Simulation summary

compound; case; functional; remark; result
polar orthorhombic (Pca21) ZrO2 with Ge on 3.12% of the cation sites and Ce on 3.12% of the cation sites; fully relaxed at zero stress, one Zr30GeCeO64 special quasirandom structure, uniform switching path that exchanges the polar and spacer layers; r2SCAN+rVV10; -; "mean travel of the anions relative to the cations 0.519 Å; effective charge of an anion over its travel -1.95 e"
adsorbed atomic H on Al/Sc-terminated, (111)-oriented Al3Sc predosed with Sc to a coverage of 10.3 × 10¹⁴ adatoms/cm²; 1.16 nm² of surface per periodic cell; rev-vdW-DF2; "this method missed its lab check on clean surfaces; the program warned about an electronic state"; "formation energy (against H2(g)) -1.05 eV; change in adsorption energy from the clean surface (positive if weaker) -0.62 eV"